Within r²SCAN, Rh₄LiSn₇ (Imma, orthorhombic) (large pair separation) (remark: doubtful: the cell, or its vacuum, may be too small for this result) is found to have a defect pairing energy (negative when pairing is favourable) of 0.137 eV.

The (010) facet of HfZrCoSi₂ (C2/m, monoclinic) (d_slab = 5.8 Å) was studied in r2SCAN+rVV10, where its specific surface energy equals 2.8 J m-2.

A Se-for-Cl substitution in a sheet of Li₂HfCl₆ (1 in every 24 substituted) was studied in PBEsol, where its total spin magnetic moment of the cell equals 1 Bohr magnetons and its max. atomic spin moment m_s equals 0.575 Bohr magnetons.

A neutral vacant Y site in YMnSi (Pnma, orthorhombic) (24-atom supercell) was studied in HSE12, where its near-Fermi-level density of states (DOS, window half-width ≈ 0.4 eV) equals 0.369 states/eV per atom, its spin polarization near the Fermi level equals 8.64 %, its total spin magnetic moment of the cell equals 0.716 Bohr magnetons and its max. atomic spin moment m_s equals 4.316 Bohr magnetons.

Ir₄Sn₃Pb (Imm2, orthorhombic) was studied in MACE-MPA-0 (machine-learned potential), where its volume equals 20 A^3/atom.

Within r²SCAN, CaNb₂Ru₃ (P4/mmm, tetragonal) is found to have a near-Fermi-level density of states (DOS, window half-width ≈ 0.4 eV) of 0.600 states/eV per atom, an isotropic shear modulus μ (Hill approximation) of 75.17 GPa, a Hill-averaged Young's modulus of 191.3 GPa, a C11 of 302.2 GPa, a C12 of 87.65 GPa and a C13 of 73.01 GPa.

Within mBEEF, B2 PdCu (Pm-3m) (remark: doubtful: the average over energy may be far from the value at the Fermi level itself, and can even change the other way) is found to have a near-Fermi-level density of states (DOS, window half-width ≈ 0.4 eV) of 1.063 states/eV per atom.

Within MS-PBEl, the (112̄0) facet of RuRh₂ (P3̄m1, trigonal) (d_slab = 6.7 Å) is found to have a near-Fermi-level density of states (DOS, window half-width ≈ 0.2 eV) of 1.418 states/eV per atom.